First-principles data

When Al2InN3 (I-4m2, #119) is calculated with optB88-vdW (remark: doubtful), the directionally averaged hole effective mass (harmonic mean) is 0.516 m₀.
When KYSe2 (R-3m) is calculated with DFT-LDA, the directionally averaged hole effective mass (harmonic mean) is 0.394 m₀.
When KNa3O2 (Pn-3m, #224) is calculated with WC (remark: doubtful), the directionally averaged hole effective mass (harmonic mean) is 4.746 m₀.
When β-CSi (uniaxially strained by +2% along [110], zero transverse strain) is calculated with DFT (PBEsol), the directionally averaged hole effective mass (harmonic mean) is 0.489 m₀, the energy difference ΔE with respect to the unstrained lattice is 6.116 meV per atom and the uniaxial stress σ (positive in tension) is 9.608 GPa. Experimentally, unstrained CSi (3C, F-43m) has a hole mass of 0.45 m_e.